When Pb3S2Se (Immm) is calculated with LDA, the theoretical electronic band gap is 0.23 eV.

When a slab cut parallel to the (100) plane of CaRuP (around 12 Å in thickness, indices relative to the ordered structure's axes, outermost Ca exchanged for Sr) is calculated with HSE06, the theoretical electronic band gap is 0.00 eV.

When the neutral point defect V_In (13-fold site) in Pd5In6 (#12) (periodic cell with 33 atoms) is calculated with LDA, the D(E) averaged from about 0.4 eV below to about 0.4 eV above EF is 0.378 states/eV per atom.

When Pt2AuTe3 (P-3m1) is calculated with PBEsol, the D(E) averaged from about 0.4 eV below to about 0.4 eV above EF is 0.396 states/eV per atom.